Computed values

At the scalar-relativistic r²SCAN level, an isolated pair of neutral Ar and Co atoms (lowest electronic state found, the interaction energy over the bare nuclei's repulsion) (remark: not checked against measurements; r2SCAN's free Co atom has a configuration that isn't the lowest in CCSD(T)) shows a screening function χ at an internuclear separation of 0.8 Å of 0.0187, a screening function χ at an internuclear separation of 0.9 Å of 0.0129, a screening function χ at an internuclear separation of 1 Å of 0.00924, a screening function χ at an internuclear separation of 1.1 Å of 0.00662, a screening function χ at an internuclear separation of 1.2 Å of 0.00475 and a screening function χ at an internuclear separation of 1.3 Å of 0.00334.